Simulation summary

r2SCAN on HSE06 geometries gives Vac(Ga)–Sc(Ga) in alpha-GaN (charge 0, spin 3/2, about Cs symmetry, nucleus: Ga with 4 N at 1.92 to 1.94 Å, 3.9 Å from the atom with the most spin, mean of 2 alike) a CQ(⁶⁹Ga) of 11.2 MHz and a net unpaired spin inside the atomic Voronoi polyhedron of -0.006 electrons.
DD-PBE0 on HSE06 geometries predicts that N(O)–Mg(Ga) in beta-Ga2O3 (space group C2/m) (charge +3, spin 1/2, on the O site with 3 Ga at a mean 1.91 Å and the Ga site with 6 O at a mean 2.00 Å, about C1 symmetry, nucleus: Ga with 4 O at 1.77 to 1.98 Å, 2.58 Å from the atom with the most spin) has a CQ(⁶⁹Ga) of 52.9 MHz and a net unpaired spin inside the atomic Voronoi polyhedron of 0.014 electrons.